r²SCAN predicts that iridium dissolved at low concentration in Zr$_5$Te$_4$ (I4/m, No. 87) (remark: it replaces Te; with a chemical potential of -2.06 eV for the replaced atom) has an enthalpy of solution from the pure element of 0.07 eV. r²SCAN predicts that a dilute Zr solute in Mg5Pd2 (P63/mmc) (remark: it replaces Mg; with a chemical potential of -0.11 eV for the replaced atom) has an enthalpy of solution from the pure element of 0.32 eV. r²SCAN predicts that copper dissolved at low concentration in Mg$_2$CoIr$_5$B$_2$ (P4/mbm, No. 127) (remark: it replaces Co; with a chemical potential of -0.34 eV for the replaced atom) has an enthalpy of solution from the pure element of -0.25 eV. r²SCAN gives copper dissolved at low concentration in Sc$_2$Co$_{21}$B$_6$ (Fm$\bar{3}$m, No. 225) (remark: it replaces Co; with a chemical potential of 0.0 eV for the replaced atom) an enthalpy of solution from the pure element of 0.20 eV. r²SCAN gives a dilute Cu solute in Ti9Se2 (Pbam) (remark: it replaces Se; with a chemical potential of -2.82 eV for the replaced atom) an enthalpy of solution from the pure element of 0.16 eV. r²SCAN gives a dilute Ca solute in YPd2Sn (Fm-3m) (remark: it replaces Y; with a chemical potential of -1.8 eV for the replaced atom) an enthalpy of solution from the pure element of -1.12 eV. r²SCAN predicts that a dilute Sn solute in Ta (Im-3m) (remark: it replaces Ta) has an enthalpy of solution from the pure element of -0.32 eV, a ΔH$_{sol}$ at saturation of 0.55 eV, a relaxation volume ΔV$_{rel}$ of 2.8 Å³ per solute atom and a binding energy E$_b$ of the most strongly bound adjacent solute–vacancy pair of 0.35 eV. r²SCAN predicts that a dilute Ru solute in FeB-type TiSi (Pnma) (remark: it replaces Ti; with a chemical potential of -1.54 eV for the replaced atom) has an enthalpy of solution from the pure element of -0.03 eV. r²SCAN predicts that manganese dissolved at low concentration in CaLa$_2$Mg$_3$ (P4/mmm, No. 123) (remark: it replaces Mg; with a chemical potential of -0.23 eV for the replaced atom) has an enthalpy of solution from the pure element of 0.29 eV. r²SCAN gives zinc dissolved at low concentration in rock-salt hafnium nitride (remark: it replaces Hf; with a chemical potential of -1.16 eV for the replaced atom) an enthalpy of solution from the pure element of 2.05 eV. r²SCAN predicts that dilute O at the C position in Nb$_2$CS MAX phase (remark: with a chemical potential of -1.2 eV for the replaced atom) has an enthalpy of solution from the pure element of -2.46 eV. r²SCAN gives tantalum dissolved at low concentration in L10 NiPt (P4/mmm, No. 123) (remark: it replaces Ni; with a chemical potential of -0.16 eV for the replaced atom) an enthalpy of solution from the pure element of -2.39 eV. r²SCAN predicts that tin dissolved at low concentration in CrNb$_4$S$_8$ (P6$_3$/mmc, No. 194) (remark: it replaces Cr; with a chemical potential of -2.48 eV for the replaced atom) has an enthalpy of solution from the pure element of 0.07 eV. r²SCAN predicts that strontium dissolved at low concentration in MnP-type nickel monosilicide (remark: it replaces Si; with a chemical potential of -0.31 eV for the replaced atom) has an enthalpy of solution from the pure element of 2.85 eV. r²SCAN predicts that copper dissolved at low concentration in Ti$_7$NbN$_8$ (Fm$\bar{3}$m, No. 225) (remark: it replaces Nb; with a chemical potential of -1.65 eV for the replaced atom) has an enthalpy of solution from the pure element of 1.22 eV. r²SCAN predicts that ruthenium dissolved at low concentration in tetragonal pentatungsten trisilicide (remark: it replaces W; with a chemical potential of 0.0 eV for the replaced atom) has an enthalpy of solution from the pure element of -0.17 eV.